First-principles data

SnZr₃N [Cmcm], (100) surface plane, 6.9 Å film by r2SCAN+rVV10 -> E_vac − EF 3.37 eV
ilmenite-type nickel titanium trioxide, (112̄0) surface plane, 7.5 Å film by PET-OMat-S (machine-learned potential) (remark: not the ground state) -> surface energy 1.33 J/m2
Sc2PdCu2, (110) film, about 12 Å thick (on the ordered crystal's own axes), with Ni for the outermost Cu by r²SCAN -> E_vac − EF 3.52 eV
Au₂SmSi₂ [I4/mmm], (100) surface plane, 6.4 Å film by PET-OMat-S (machine-learned potential) -> surface energy 1.08 J/m2
Sr2Ir4GeSb3 [P-4m2], neutral Sb vacancy (4-fold site), 30-atom cell, from the pure elements by HSE06 (remark: doubtful: it includes the strain energy of another functional's geometry) -> formation energy E_f 2.18 eV
Al₉Ag₂Ti [P4/mmm], neutral Ag vacancy (V_Ag), 48-atom cell by AM05 -> density of states within about 0.4 eV of the Fermi energy 0.414 states/eV per atom
V13Pd3 [Amm2], neutral V vacancy (site 4 of 7), 32-atom cell, V-rich by vdW-DF3-opt1 (remark: doubtful: it includes the strain energy of another functional's geometry) -> formation energy E_f 2.91 eV
ordered W₀.₅Mo₀.₅, (100) film, about 8 Å thick, with Ta for the outermost Mo by rev-vdW-DF2 -> calculated electronic band gap 0.00 eV
Ga₂Nb₂Hf [P4/mbm], (100) surface plane, 17.5 Å film by vdW-DF-C09 -> E_vac − EF 3.75 eV
Al₂Cu₂Pt₃Ru [Fmmm] by PBEsol -> cell volume per atom 13.4 A^3/atom
SnCo3Ge2 [P6/mmm], In substituting for Sn, 1 in 6 by r²SCAN -> unit cell dimension a 5.132 Å, length of lattice vector c 3.766 Å, mean distance between the dopant and its 6 nearest neighbours 2.595 Å, ΔV_atom/V_atom 0.087 %
BiTb₂O₂ [I4/mmm], (100) surface plane, 7.7 Å film by PBEsol -> E_vac − EF 3.26 eV
Ta3CuPd [Fmm2] by r²SCAN -> cell volume per atom 16.2 A^3/atom
ordered MgSe₀.₅Te₀.₅ [R3̄m], (112̄0) surface plane, 10.0 Å film by HISS -> calculated smallest valence-to-conduction band gap at the same k-point 1.492 eV
Ba₄As₂O [I4mm] by N12-SX -> calculated electronic band gap 1.22 eV
ordered In₀.₅Ga₀.₅Se [P3m1], sheet, 3 layers by HSE06@PBE -> calculated electronic band gap 1.54 eV
InSrClBr₂ [P2₁/m], neutral In-on-Br antisite (In_Br) (4-fold site), 30-atom cell by HSE06 (remark: doubtful: the cell, or its vacuum, may be too small for this result) -> average outward displacement of the defect's nearest neighbors 0.275 Å, maximum atomic displacement in the host lattice 2.260 Å
ordered Sn₀.₅Si₁.₅GeC [Fmm2], (110) surface plane, 9.8 Å film by LDA -> electron affinity χ 4.56 eV
Y₂MgSe₃ [I4/mmm], (110) surface plane, 11.2 Å film by HSE06 (remark: doubtful: it includes the strain energy of another functional's geometry) -> surface energy 0.48 J/m2
SiSSe [P21/c], sheet, 1 layer by mTASK -> electron affinity χ 2.14 eV
NiPuC₂ [Amm2], S atom occupying a C lattice site (S_C), 25% S by r²SCAN (remark: doubtful: the average over energy may be far from the value at the Fermi level itself, and can even change the other way) -> density of states within about 0.4 eV of the Fermi energy 0.676 states/eV per atom
Sn₂SbSe₄ [Fdd2], (100) surface plane, 6.9 Å film by PBEsol -> density of states within about 0.2 eV of the Fermi energy 0.422 states/eV per atom
RbVO3 [Pbcm], (010) surface, 17.0 Å film by r²SCAN -> IP 6.47 eV
Zn₅Au [P2₁/m], (010) surface plane, 12.0 Å film by PBEsol -> E_vac − EF 4.10 eV
VNb₂TaN₄ [P6̄m2] by HSE06 -> density of states within about 0.2 eV of the Fermi energy 0.034 states/eV per atom
Hf₂CN₄ [P3̄m1], (101̄1) surface plane, 11.3 Å film by PBEsol -> surface energy 1.00 J/m2
Ga₄Ba [I4/mmm], Sr atom occupying a Ba lattice site (Sr_Ba), 1 in 5 by HSE06 -> density of states within about 0.4 eV of the Fermi energy 0.209 states/eV per atom
PtZrSSe₃ [Pm], sheet, 1 layer by rVV10 (remark: doubtful) -> electron affinity χ 4.95 eV
Mo₂PbCaO₈ [I4̄] by AM05 -> harmonic mean of the directional hole effective masses 1.951 m_0
Zn₂RuY [I4/mmm], Al atom occupying a Zn lattice site (Al_Zn), 1 in 16 by BLYP -> density of states within about 0.4 eV of the Fermi energy 0.395 states/eV per atom
OsBaF₆ [R3̄], (112̄0) surface plane, 7.5 Å film by r2SCAN+D3(BJ)-ATM -> electron affinity χ 4.80 eV
Mn₃K₂S₄ [P2/c], neutral Mn vacancy (V_Mn) (site 2 of 2), 36-atom cell by r²SCAN (remark: not the ground state) -> average outward displacement of the defect's nearest neighbors 0.239 Å, maximum atomic displacement in the host lattice 0.347 Å